Calculated properties

DFT (PBEsol) gives the (010) surface plane of Ta3CN2 (space group Amm2) (18.3 Å film) a surface energy of 3.5 J m-2.
rVV10 gives a 2D slab of TiS2 (space group P63/mmc) (2 layers) an electron affinity (EA) of 6.2 eV.
MACE-MPA-0 (machine-learned potential) gives the (001) surface plane of cubic Ti2C (4.3 Å film) a surface energy of 2.0 J m-2.
DFT-LDA gives a neutral indium-on-aluminum antisite (site 4 of 5) in Al5InAs6 (space group P3m1) (48-atom cell, from the pure elements) an E_form of 0.6 eV.